First-principles data

* Hf5Ge3 (P6_3/mcm, no. 193), tungsten incorporated on the hafnium sublattice (W_Hf) (8-fold site), substitution level 1/20: SG4 mean density of states in a window of roughly ±0.4 eV centred on EF 0.518 states/eV per atom
* Ga2BaO4 (Ama2, no. 40), neutral vacant barium site (Va_Ba), relative to the pure elements, supercell of 42 atoms: HSE06 hybrid DFT defect formation energy 9.8 eV
* Ta2Ru (I4/mmm): PET-MAD-S 1.6 (machine-learned potential) E_form -0.3 eV/atom
* Pd2B (Pnnm), (010) surface, 12.7 Å film: DFT (PBEsol) mean density of states in a window of roughly ±0.2 eV centred on EF 0.289 states/eV per atom